First-principles data

## non-crystalline In-Ga oxide of metal composition In:Ga = 1:5, Ga atom (bonded to 3 O and 1 H; to 4 O without the defect; 1.63 Å from the defect) at an O vacancy holding one H (charge +1; as H on metal; the missing O was bonded to 1 In and 2 Ga; nearest metals Ga at 1.6 Å, Ga at 2.0 Å, In at 2.5 Å, Ga at 3.3 Å and Ga at 3.6 Å)
LAK on r²SCAN geometries results
remark: such values missed their lab check; a learned potential made the glass
nuclear quadrupole coupling constant C_Q of ⁷¹Ga: 31.8 MHz

## non-crystalline Ga-Zn oxide of metal composition Ga:Zn = 5:1, Ga atom (bonded to 4 O; 2.82 Å from the defect) at interstitial H (charge -1; as H on metal; nearest metals Zn at 1.6 Å, Ga at 1.8 Å, Ga at 2.7 Å, Ga at 2.8 Å and Ga at 2.8 Å)
LAK on r²SCAN geometries results
remark: such values missed their lab check; a learned potential made the glass; usually not the lowest form at this charge
nuclear quadrupole coupling constant C_Q of ⁷¹Ga: 11.0 MHz

## amorphous indium gallium zinc oxide with an atomic ratio of In:Ga:Zn = 1:4:1, Ga atom (neighbours O at 1.87, 1.88 and 1.90 Å; H at 1.55 Å; nearest metal Zn at 2.83 Å; 1.55 Å from the defect) at an O vacancy holding two H (charge 0; as two H on metals; the missing O was bonded to 3 Ga; nearest metals Ga at 2.1 Å, Ga at 2.3 Å, Ga at 2.9 Å, Zn at 3.0 Å and Ga at 3.2 Å)
HSE06 on r²SCAN geometries results
remark: such values missed their lab check; a learned potential made the glass; includes a lasting rearrangement of the glass
nuclear quadrupole coupling constant C_Q of ⁷¹Ga: -26.5 MHz
EFG asymmetry parameter η: 0.49